DFT results

Compound  Space group  Case  Theory  Remark  Result
ThFe<sub>4</sub>P<sub>12</sub>  Im-3  v<sub>P</sub><sup>×</sup>, 34-site supercell  mTASK  -  net spin moment of the cell 1 μB; largest spin moment on one atom 0.414 μB
Sr<sub>2</sub>SbSnAs  P-1  Ge<sub>As</sub>, 1 in every 6 substituted  r2SCAN+D3(BJ)-ATM  -  net spin moment of the cell 1 μB; largest spin moment on one atom 0.206 μB
Cs3IrO4  I4/mmm  Cl substituting for O, 1 in 16  r2SCAN  -  net spin moment of the cell 7 μB; largest spin moment on one atom 0.791 μB
L12 CrPt<sub>3</sub>  -  Sn<sub>Cr</sub>, 1 in every 8 substituted  HSE06  doubtful  net spin moment of the cell 23.04 μB
Hf<sub>3</sub>Ge<sub>3</sub>N<sub>8</sub>  C2  Ga<sub>Ge</sub> (site 1 of 2), 1 in every 6 substituted  WC  -  net spin moment of the cell 1 μB; largest spin moment on one atom 0.181 μB
BaTiN2  P4/nmm  neutral Ti vacancy, 32-atom cell  optB88-vdW  doubtful: the moment doesn't fit the electron count, so bands are partly filled on this k-mesh  net spin moment of the cell 0.667 μB; largest spin moment on one atom 0.638 μB
β-TeO<sub>3</sub>  -  Hf<sub>Te</sub>, 1 in every 8 substituted  r2SCAN+D3(BJ)-ATM  -  net spin moment of the cell 2 μB; largest spin moment on one atom 0.160 μB
Sc3VO6  R-3  Zr substituting for Sc, 8.33% Zr  AM05  -  net spin moment of the cell 9 μB; largest spin moment on one atom 2.118 μB